DFT results

MoO3 (space group P1, No. 1), V_{Mo} (q = 0) (site 2 of 4), 32 atoms per supercell
functional: DD-r2SCANH
calculated E_gap (HOMO-LUMO): 1.762 eV

Pd6Bi5AsSb2 (space group P1, No. 1), pair in the middle configuration
functional: PBEsol
a-axis lattice constant: 7.929 Å
lattice parameter b: 8.185 Å
unit-cell parameter c: 11.84 Å
shortest As–As distance: 3.839 Å

Zr4AlN2 (space group Cmcm, No. 63)
functional: r2SCAN
heat of formation: -1.30 eV/atom

Hf5SnSb2 (space group C2/c), In substituting for Sn, 1 in 4
functional: PET-MAD-S 1.6 (machine-learned potential)
substitution energy E_sub: 0.30 eV

(101) BaMn2Ge2 surface (space group I4/mmm, No. 139), 11.5-Å-thick slab
functional: r2SCAN
remark: doubtful: it includes the strain energy of another functional's geometry
surface energy γ: 0.91 J/m²

La5TlS4 (space group I4/m, No. 87)
functional: r2SCAN
heat of formation: -2.03 eV/atom

Pt2CuGa (space group I4/mmm, No. 139), V_{Ga} (q = 0), relative to the pure elements, supercell of 32 atoms
functional: PBEsol
formation enthalpy: 2.69 eV

Li3Cu2O4 (space group C2/m, No. 12)
functional: AM05
remark: doubtful
heat of formation: -1.30 eV/atom

LaCu2SnSb, (110) film, about 9 Å thick ({100} on the underlying tetragonal axes), with Zn for the outermost Cu
functional: HSE06
work function: 3.80 eV

(010) CoNiCu4 surface (space group Cm, No. 8), 7.4-Å-thick slab
functional: PBEsol
work function: 4.54 eV

SrPS3 (space group P2_1/c, No. 14)
functional: HSE06
calculated largest gap near E_F: 4.309 eV
calculated E_gap (HOMO-LUMO): 4.309 eV

Hf3Si2 (space group P4/mbm), Pd substituting for Si, 6.25% Pd
functional: HSE06
density of states N(E) averaged over approximately E_F ± 0.4 eV: 0.516 states/eV per atom

(100) CoPt3Ni2 surface (space group C2/m, No. 12), 12.9-Å-thick slab
functional: r2SCAN
work function: 5.02 eV

(311) L12 FePd3 surface, 4.6-Å-thick slab
functional: r2SCAN
work function: 4.71 eV

HPN2 (space group P2_12_12_1, No. 19)
functional: PBEsol
V/N: 9.6 Å³/atom

SrRuCoAs2 (space group I-4m2, No. 119), K_{Sr}, sublattice concentration 1/5
functional: r2SCAN
substitution energy E_sub: 1.11 eV